DFT results

r2SCAN+rVV10 predicts that orthorhombic Zr₂KSe₆ (space group No. 71) has an E_form of -1.37 eV per atom.

r2SCAN+rVV10 gives monoclinic PuY₂Rb₃Se₆ (space group No. 12) an E_form of -1.97 eV per atom.

r2SCAN+U predicts that monoclinic LiFeCO₇S (space group No. 4) has an E_form of -1.69 eV per atom.

r2SCAN gives tetragonal CuPdSc (space group No. 107) an E_form of -0.57 eV per atom.